DFT results

Lu3GaO6 [Ia-3] was studied in r2SCAN+U, where its bulk elastic modulus equals 167 GPa.
Within r²SCAN, MnMoN [P4/nmm] is found to have a bulk elastic modulus of 205 GPa.